polar orthorhombic Hf0.5Zr0.5O2 (space group 29) with cation-site Be at 3.12% and compensating O vacancies on 1.56% of the O sublattice, (111) film, +2% biaxial strain, Zr16Hf15BeO63 SQS cell, single domain, axis 1 = long axis, axis 3 ∥ P (fluorite reference) by r2SCAN+rVV10 (remark: not checked against measurements) -> piezoelectric charge constant d33,f of a clamped film, perpendicular to the film plane 2.25 pm/V
wurtzite GaN with 8.33% Mg and 8.33% Ti on the cation sublattice, (0001) film, +2% epitaxial strain, one Ga40Mg4Ti4N48 SQS supercell, single-domain state by r2SCAN+rVV10 (remark: this method missed its lab check) -> piezoelectric charge constant d33,f of a clamped film, perpendicular to the film plane 4.51 pm/V
wurtzite GaN with Mg on 16.7% of the cation sites and Zr on 16.7% of the cation sites, (0001) film at +2% biaxial strain, one quasi-random Ga32Mg8Zr8N48 cell, single domain by r2SCAN (remark: the same calculation in r2SCAN+rVV10 missed its lab check) -> piezoelectric charge constant d33,f of a clamped film, perpendicular to the film plane 11.18 pm/V
ZrO2:Ce (Pca2₁, Ce on 6.25% of cation sites), (111) film, -3% biaxial strain, Zr30Ce2O64 SQS cell, single domain, axis 1 = long axis, axis 3 ∥ P (fluorite reference) by r2SCAN+rVV10 (remark: not checked against measurements) -> piezoelectric charge constant d33,f of a clamped film, perpendicular to the film plane -6.50 pm/V
polar orthorhombic (Pca21) ZrO2 with Ge on 6.25% of the cation sites, (111) film at +1% biaxial strain, one quasi-random Zr30Ge2O64 cell, single domain, axis 1 the long one and 3 along the polarization as counted from fluorite by r2SCAN+rVV10 (remark: not checked against measurements) -> piezoelectric charge constant d33,f of a clamped film, perpendicular to the film plane -1.85 pm/V
wurtzite GaN containing 33.3 at.% lutetium relative to total cations, (0001) film, -3% epitaxial strain, one Ga32Lu16N48 SQS supercell, single-domain state by r2SCAN+rVV10 (remark: this method missed its lab check) -> piezoelectric charge constant d33,f of a clamped film, perpendicular to the film plane 3.11 pm/V
polar orthorhombic (Pca21) ZrO2 with Al on 6.25% of the cation sites and compensating vacancies on 1.56% of the O sites, (001) film at -3% biaxial strain, one quasi-random Zr30Al2O63 cell, single domain, axis 1 the long one and 3 along the polarization as counted from fluorite by r2SCAN (remark: not checked against measurements; functionals disagree widely) -> piezoelectric charge constant d33,f of a clamped film, perpendicular to the film plane -0.61 pm/V
wurtzite GaN containing 8.33 at.% indium relative to total cations, (0001) film, -3% epitaxial strain, one Ga44In4N48 SQS supercell, single-domain state by r2SCAN (remark: the same calculation in r2SCAN+rVV10 missed its lab check) -> piezoelectric charge constant d33,f of a clamped film, perpendicular to the film plane 1.04 pm/V
polar orthorhombic Hf0.5Zr0.5O2 (space group 29) with cation-site Y at 12.5% and compensating O vacancies on 3.12% of the O sublattice, (001) film, -2% biaxial strain, Hf14Zr14Y4O62 SQS cell, single domain, axis 1 = long axis, axis 3 ∥ P (fluorite reference) by r2SCAN (remark: not checked against measurements) -> piezoelectric charge constant d33,f of a clamped film, perpendicular to the film plane -0.13 pm/V
polar orthorhombic ZrO2 (space group 29) with cation-site In at 6.25% and compensating O vacancies on 1.56% of the O sublattice, (001) film, -2% biaxial strain, Zr30In2O63 SQS cell, single domain, axis 1 = long axis, axis 3 ∥ P (fluorite reference) by r2SCAN+rVV10 (remark: not checked against measurements; functionals disagree widely) -> piezoelectric charge constant d33,f of a clamped film, perpendicular to the film plane -1.77 pm/V
wurtzite GaN with 8.33% Zn and 8.33% Ti on the cation sublattice, (0001) film, -2% epitaxial strain, one Ga40Zn4Ti4N48 SQS supercell, single-domain state by r2SCAN (remark: the same calculation in r2SCAN+rVV10 missed its lab check) -> piezoelectric charge constant d33,f of a clamped film, perpendicular to the film plane 1.33 pm/V
polar orthorhombic Hf0.5Zr0.5O2 (space group 29) with cation-site Gd at 12.5% and compensating O vacancies on 3.12% of the O sublattice, (001) film, 0% biaxial strain, Hf14Zr14Gd4O62 SQS cell, single domain, axis 1 = long axis, axis 3 ∥ P (fluorite reference) by r2SCAN (remark: not checked against measurements) -> piezoelectric charge constant d33,f of a clamped film, perpendicular to the film plane -1.76 pm/V
polar orthorhombic ZrO2 (space group 29) with cation-site Ca at 3.12% and compensating O vacancies on 1.56% of the O sublattice, (111) film, +1% biaxial strain, Zr31CaO63 SQS cell, single domain, axis 1 = long axis, axis 3 ∥ P (fluorite reference) by PBEsol (remark: not checked against measurements) -> piezoelectric charge constant d33,f of a clamped film, perpendicular to the film plane -1.17 pm/V
polar orthorhombic (Pca21) ZrO2 with Ba on 3.12% of the cation sites and compensating vacancies on 1.56% of the O sites, (001) film at +3% biaxial strain, one quasi-random Zr31BaO63 cell, single domain, axis 1 the long one and 3 along the polarization as counted from fluorite by PBEsol (remark: not checked against measurements) -> piezoelectric charge constant d33,f of a clamped film, perpendicular to the film plane -9.14 pm/V
wurtzite ZnO containing 25 at.% beryllium relative to total cations, (0001) film, +3% epitaxial strain, one Zn36Be12O48 SQS supercell, single-domain state by r2SCAN+rVV10 (remark: this method missed its lab check) -> piezoelectric charge constant d33,f of a clamped film, perpendicular to the film plane 8.86 pm/V
wurtzite GaN containing 16.7 at.% lanthanum relative to total cations, (0001) film, 0% epitaxial strain, one Ga40La8N48 SQS supercell, single-domain state by LDA (remark: the same calculation in r2SCAN+rVV10 missed its lab check) -> piezoelectric charge constant d33,f of a clamped film, perpendicular to the film plane 3.61 pm/V